Crystal, Space group, Theory, Shear modulus [GPa], Young's modulus [GPa]
HgMg₂As₂, Ibca, r2SCAN+rVV10, 24, 63
Sn₃PbO₈, R-3, r2SCAN+rVV10, 104, 268
TaGeSi, I4mm, DFT (r2SCAN), 145, 340
GaY₄Se₃, Cmcm, DFT (r2SCAN), 41, 104